Computed values

We ran PBEsol on Sc₂Ga₃AlN₆ [C2/m, #12] (remark: without LO-TO splitting) and found that its highest zone-center phonon is 678 cm-1.
When Fe₃Co₅ [P3m1, #156] is calculated with r2SCAN (remark: doubtful; without LO-TO splitting), the highest zone-center phonon is 324 cm-1.
When BaMgAgGe₂ [I4̄m2, #119] is calculated with PET-OMAD-S (machine-learned potential) (remark: without LO-TO splitting), the highest zone-center phonon is 244 cm-1.
We ran PBEsol on BaAg₂SnS₂Se₂ [C2, #5] (remark: without LO-TO splitting) and found that its highest zone-center phonon is 332 cm-1.
When Sc₂Pt₄AlSi [Amm2, #38] is calculated with PBEsol (remark: without LO-TO splitting), the highest zone-center phonon is 397 cm-1.
When TaMnRuGa [F4̄3m, #216] is calculated with PET-OMat-S (machine-learned potential) (remark: without LO-TO splitting), the highest zone-center phonon is 230 cm-1.
When Sc3PdAl3Si2 [P-62m] is calculated with PET-OMAD-S (machine-learned potential) (remark: without LO-TO splitting), the highest zone-center phonon is 366 cm-1.
We ran PBEsol on Y₂CuAs₂ [P6₃/mmc, #194] (remark: without LO-TO splitting) and found that its highest zone-center phonon is 258 cm-1.
We ran PBEsol on Ti₂ZrMoC₄ [R3m, #160] (remark: without LO-TO splitting) and found that its highest zone-center phonon is 706 cm-1.
We ran PBEsol on TiTaMo₄ [Cmmm, #65] (remark: without LO-TO splitting) and found that its highest zone-center phonon is 269 cm-1.
When In₅P₂As₃ [I4̄m2, #119] is calculated with PBEsol (remark: without LO-TO splitting), the highest zone-center phonon is 309 cm-1.
When Ca₂Ag [Pnma, #62] is calculated with PET-OMAD-S (machine-learned potential) (remark: without LO-TO splitting), the highest zone-center phonon is 166 cm-1.
We ran MEAM (force field) on Co₃Cu₄ [I4mm, #107] (remark: without LO-TO splitting) and found that its highest zone-center phonon is 232 cm-1.
We ran r2SCAN on MnCu₂Zn₆ [C2/m, #12] (remark: not the ground state; without LO-TO splitting) and found that its highest zone-center phonon is 227 cm-1.
When Cd₄HgS₃Te₂ [Cm, #8] is calculated with Stillinger-Weber (force field) (remark: without LO-TO splitting), the highest zone-center phonon is 364 cm-1.
We ran PET-OMat-S (machine-learned potential) on Hf2TiNi2 [Immm] (remark: without LO-TO splitting) and found that its highest zone-center phonon is 262 cm-1.
When NaBeP [P4/nmm] is calculated with PET-OMat-S (machine-learned potential) (remark: without LO-TO splitting), the highest zone-center phonon is 576 cm-1.
We ran PET-MAD-S 1.6+D3(BJ) (machine-learned potential) on ZrPt₂S₂Se₄ [Cm, #8] (remark: without LO-TO splitting) and found that its highest zone-center phonon is 316 cm-1.
We ran PBEsol on CaPd₂Sn [P6₃/mmc, #194] (remark: without LO-TO splitting) and found that its highest zone-center phonon is 219 cm-1.
We ran SevenNet-0 (machine-learned potential) on Ca4PtAu [C2/c] (remark: without LO-TO splitting) and found that its highest zone-center phonon is 201 cm-1.
We ran MACE-MPA-0 (machine-learned potential) on CaTaNO2 [I4/mcm] (remark: without LO-TO splitting) and found that its highest zone-center phonon is 916 cm-1.
When ZrNiSi₂ [Cmcm, #63] is calculated with PBEsol (remark: without LO-TO splitting), the highest zone-center phonon is 501 cm-1.
We ran MACE-MPA-0 (machine-learned potential) on Ta2MoMn [P4/mmm] (remark: without LO-TO splitting) and found that its highest zone-center phonon is 259 cm-1.
When Sr₈N₄O [F4̄3m, #216] is calculated with MACE-MPA-0+D3(BJ) (machine-learned potential) (remark: without LO-TO splitting), the highest zone-center phonon is 397 cm-1.
We ran PET-MAD-S 1.6+D3(BJ) (machine-learned potential) on SrIn2N2 [P63/mmc] (remark: without LO-TO splitting) and found that its highest zone-center phonon is 517 cm-1.
When Ca₃Mg₂Al₇ [C2/m, #12] is calculated with PET-MAD-S 1.6 (machine-learned potential) (remark: without LO-TO splitting), the highest zone-center phonon is 342 cm-1.
We ran PBEsol on CsBeBr₃ [Cmc2₁, #36] (remark: without LO-TO splitting) and found that its highest zone-center phonon is 546 cm-1.
When Pt₃Al₂ [P6₃/mmc, #194] is calculated with MEAM (force field) (remark: without LO-TO splitting), the highest zone-center phonon is 443 cm-1.
When SrPd2Ga [P63/mmc] is calculated with PBEsol (remark: without LO-TO splitting), the highest zone-center phonon is 207 cm-1.
When Mg4NiAu2 [R-3m] is calculated with PET-OMat-S (machine-learned potential) (remark: without LO-TO splitting), the highest zone-center phonon is 274 cm-1.
When Sc3Rh4Zn [R-3m] is calculated with PBEsol (remark: without LO-TO splitting), the highest zone-center phonon is 275 cm-1.
When NbPt₃Al₂ [P4/mmm, #123] is calculated with PBEsol (remark: without LO-TO splitting), the highest zone-center phonon is 341 cm-1.